DFT results

Crystal, Space group, System, Theory, Remark, Result
CN₄Si₂, Aea2, germanium replacing carbon, r2SCAN with HSE06 band edges, further charges may be stable, donor level (1+/0) above E_v 0.81 eV; donor level (1+/0) below E_c 4.97 eV; acceptor level (0/1−) above E_v 2.79 eV; acceptor level (0/1−) below E_c 2.98 eV; double acceptor level (1−/2−) above E_v 4.12 eV; double acceptor level (1−/2−) below E_c 1.65 eV
beta-In₂S₃, -, "phosphorus replacing sulfur, Wyckoff site 16h, x = 0, y = 0.02, z = 0.41", r2SCAN with HSE06 band edges, -, donor level (1+/0) above E_v 0.36 eV; donor level (1+/0) below E_c 1.51 eV; acceptor level (0/1−) above E_v 0.64 eV; acceptor level (0/1−) below E_c 1.23 eV
O₄ScY, Cm, "chlorine replacing oxygen, Wyckoff site 2a, x = 0.78, y = 0, z = 0.66", DD-RSH-CAM, -, donor level (1+/0) above E_v 3.34 eV; donor level (1+/0) below E_c 3.60 eV; acceptor level (0/1−) above E_v 3.36 eV; acceptor level (0/1−) below E_c 3.59 eV
AlBBaF₂O₃, P6̄2c, europium replacing barium, r2SCAN with HSE06 band edges, further charges may be stable, donor level (1+/0) above E_v 2.82 eV; donor level (1+/0) below E_c 5.48 eV; transition level (0/2−) above E_v 8.01 eV; transition level (0/2−) below E_c 0.29 eV